Simulation summary

rev-vdW-DF2 on r²SCAN+rVV10 geometries run on glassy ZrO2, reaction Zr-O + NH3 → Zr-NH2 + H-O of one molecule with one Zr-O bond, one bond chosen for a low-lying TS, d(Zr–O) = 2.03 Å, ∠Zr–O–Zr = 106° and 110° from this bond, 7 O on the attacked Zr, 3 Zr on the leaving O (remark: barely checked against measurements; a learned potential made the glass; other bonds change too; probably about 0.2 eV too low, to judge by coupled cluster on molecules; the search is unsure in glasses with a metal; the attacked bond doesn't fully break) finished: ETS (vs. free gas + empty glass) = 0.37 eV
rev-vdW-DF2//r²SCAN+rVV10 run on clean (0001) facet of Ru, reaction Hf(OtBu)4 → Hf(OtBu)3* + OtBu* (Hf(OtBu)4 = tetrakis(tert-butoxo)hafnium) at a full inhibitor layer of ethanol (bound by EtOH → C2H5O* + ½ H2; 5.7 per nm²), less one molecule per cell,, slab cell with a surface area of 1.57 nm² (remark: not checked against measurements; from a constrained structure, not a true saddle; the inhibitors move aside, over an unknown barrier) finished: ETS relative to the separated reactants = 2.92 eV, energy barrier with respect to the adsorbed state = 3.67 eV, inhibitor-induced shift in transition-state energy (inhibited minus uninhibited surface, each at its best site) = 4.58 eV
ωB97M-V//r²SCAN+rVV10 run on model SiOCH: methylated a-SiO2, 2.8 Si-CH3 nm⁻², 1.4 OH nm⁻², reaction O-[C3H9Si]* + Ru(EtCp)2 → O-Ru(EtCp)* + [C3H9Si]EtCp (Ru(EtCp)2 = bis(ethylcyclopentadienyl)ruthenium) at a full inhibitor layer of (diethylamino)trimethylsilane (bound by SiMe3(NEt2) + H* → SiC3H9* + C4H11N; 0.7 per nm²), slab cell with a surface area of 1.45 nm² (remark: not checked against measurements; from a constrained structure, not a true saddle; one patch of a glass that a learned potential made; the slab may have a lower form) finished: ETS relative to the separated reactants = 3.66 eV, energy barrier with respect to the adsorbed state = 4.53 eV
r²SCAN+rVV10 run on clean (110) facet of W, reaction Zr(NMe2)4 → Zr(NMe2)3* + NMe2* (Zr(NMe2)4 = tetrakis(dimethylamido)zirconium) at a full inhibitor layer of (dimethylamino)trimethylsilane (bound by SiMe3(NMe2) → SiC5H14N* + ½ H2; 2.0 per nm²), slab cell with a surface area of 1.48 nm² (remark: not checked against measurements; other bonds change too; the inhibitors move aside, over an unknown barrier) finished: ETS relative to the separated reactants = 0.53 eV, energy barrier with respect to the adsorbed state = 1.23 eV, inhibitor-induced shift in transition-state energy (inhibited minus uninhibited surface, each at its best site) = 4.25 eV, adsorbed-product state energy with respect to the isolated reactants = -0.08 eV
rev-vdW-DF2//r²SCAN+rVV10 run on amorphous Al2O3 surface bearing 7.2 OH groups per nm², reaction Mo(CO)6 → Mo(CO)5* + CO at a full inhibitor layer of ethanol (bound by EtOH + OH* → C2H5O* + H2O; 5.4 per nm²), less one molecule per cell,, slab cell with a surface area of 1.11 nm² (remark: not checked against measurements; an unconfirmed saddle; one patch of a glass that a learned potential made; the slab has a lower form) finished: ETS relative to the separated reactants = 2.56 eV, energy barrier with respect to the adsorbed state = 3.22 eV
ωB97M-V//r²SCAN+rVV10 run on a-Si3N4 surface bearing 4.3 NH2 groups and 4.3 NH groups per nm², reaction N-H* + HfCp(NMe2)3 → N-Hf(C5H5)(NMe2)2* + HNMe2 (HfCp(NMe2)3 = (cyclopentadienyl)tris(dimethylamido)hafnium) at a full inhibitor layer of butylamine (bound by BuNH2 → C4H11N*; 1.7 per nm²), less one molecule per cell,, slab cell with a surface area of 1.16 nm² (remark: not checked against measurements; its edge-sharing tetrahedra may be unusually reactive; one patch of a glass that a learned potential made; the slab has a lower form) finished: ETS relative to the separated reactants = -0.24 eV, energy barrier with respect to the adsorbed state = 1.07 eV, inhibitor-induced shift in transition-state energy (inhibited minus uninhibited surface, each at its best site) = 0.30 eV, overall energy change of reaction from isolated reactants to isolated products = -1.00 eV
PBE0-D3(BJ) on r²SCAN+rVV10 geometries run on glassy HfO2, reaction Hf-O + H2 → Hf-H + H-O of one molecule with one Hf-O bond, for one representative 2.2 Å Hf–O bond, attacked Hf coordinated by 8 O, leaving O by 3 Hf, at 103° and 144° to the breaking bond (remark: barely checked against measurements; a learned potential made the glass; other bonds change too; probably about 0.2 eV too low, to judge by coupled cluster on molecules; the search is unsure in glasses with a metal; the attacked bond doesn't fully break; a higher saddle may lie on the way) finished: ETS (vs. free gas + empty glass) = 2.50 eV
r²SCAN on r²SCAN+rVV10 geometries run on silicon oxycarbide (amorphous, 9 at% C, 0 at% H, model formula Si42C10O64), reaction Si-C + H2O → Si-OH + H-C of one molecule with one Si-C bond, one typical bond, r(Si–C) = 1.89 Å, CN(attacked Si) = 2 O + 2 C, CN(leaving C) = 4 Si, θ at C = 84°, 103°, 112° relative to the bond (remark: barely checked against measurements; the glass is a bond-switching model; probably about 0.2 eV too low, to judge by coupled cluster on molecules) finished: ETS (vs. free gas + empty glass) = 2.63 eV, energy barrier relative to the most stable pre-reaction complex at the bond = 2.40 eV
rev-vdW-DF2//r²SCAN+rVV10 run on Cu2O(100) with 5.6 bridging OH per 100 Å² (model for the native oxide on copper), reaction HfCl4 → HfCl3* + Cl* at a full inhibitor layer of 3-hexyne (bound by hexyne + H* → C6H11*; 2.8 per nm²), less one molecule per cell,, slab cell with a surface area of 1.43 nm² (remark: not checked against measurements; from a constrained structure, not a true saddle) finished: ETS relative to the separated reactants = -0.86 eV, energy barrier with respect to the adsorbed state = 0.10 eV, inhibitor-induced shift in transition-state energy (inhibited minus uninhibited surface, each at its best site) = -0.05 eV
rev-vdW-DF2//r²SCAN+rVV10 run on clean (111) facet of Cu, reaction Zr(NMe2)4 → Zr(NMe2)3* + NMe2* (Zr(NMe2)4 = tetrakis(dimethylamido)zirconium) at a full inhibitor layer of acetic acid (bound by AcOH → C2H3O2* + ½ H2; 6.7 per nm²), slab cell with a surface area of 1.48 nm² (remark: not checked against measurements; an unconfirmed saddle; the inhibitors move aside, over an unknown barrier) finished: ETS relative to the separated reactants = 1.05 eV, energy barrier with respect to the adsorbed state = 1.53 eV, inhibitor-induced shift in transition-state energy (inhibited minus uninhibited surface, each at its best site) = 1.91 eV